Calculated properties

WO2F2 (tungsten difluoride dioxide), point defect V_O⁰ in a sheet, 20-atom cell, from the pure elements
functional: PBEsol
energy of formation: 4.3 eV

Ag5Pb2O6 [P-31m, #162], point defect V_Ag⁰ (6-fold site), 26-atom cell, from the pure elements
functional: PBE
energy of formation: 0.5 eV

Mo4S4SeTe3 [P3m1, #156], point defect V_S⁰ (site 2 of 4), 36-atom cell, from the pure elements
functional: r²SCAN+D3(BJ)
energy of formation: 3.7 eV

ScGaAl2N4 [Pm, #6], point defect V_N⁰ (next to 1 Al, 1 Ga and 2 Sc), 32-atom cell, from the pure elements
functional: PET-OMat-S (machine-learned potential)
energy of formation: 2.9 eV

CaPbB4C4 [I422, #97], point defect Pb_Ca⁰, 40-atom cell, from the pure elements
functional: PET-MAD-S 1.6 (machine-learned potential)
energy of formation: 3.7 eV

MgI2O6 [P3, #143], point defect I_i⁰, 27-atom cell, from the pure elements
functional: MACE-MPA-0+D3(BJ) (machine-learned potential)
energy of formation: 2.8 eV

AsP, point defect As_P⁰ (site 3 of 3) in a sheet, 36-atom cell, P-rich
functional: r²SCAN+rVV10
remark: doubtful: it includes the strain energy of another functional's geometry
energy of formation: -0.3 eV

Nb2SC MAX phase [P63/mmc], neutral C vacancy, 32-atom cell, from the pure elements
functional: PW91
remark: doubtful: it includes the strain energy of another functional's geometry
energy of formation: 0.9 eV

SnSiC2 [P3m1], neutral Si vacancy, 36-atom cell, from the pure elements
functional: PET-OMat-S (machine-learned potential)
energy of formation: 6.6 eV

ZnIn2S4 (ZIS), point defect In_Zn⁰ in a sheet, 28-atom cell, from the pure elements
functional: LDA
energy of formation: -0.4 eV

Ga5Al2PAs6 [R3m], neutral As vacancy (site 1 of 6), 42-atom cell, from the pure elements
functional: PBE
energy of formation: 3.1 eV

Ni3Cu3Al2 [P-4m2, #115], point defect V_Al⁰, 32-atom cell, from the pure elements
functional: PET-OMat-S (machine-learned potential)
energy of formation: 2.8 eV